Calculations on CdI2-type HfS2 with optB88-vdW yield a calculated smallest direct gap of 1.853 eV. With MACE-MPA-0 (machine-learned potential), we obtain for La2FeVS6 (Fm-3m) a volume of 20.4 Å³/atom.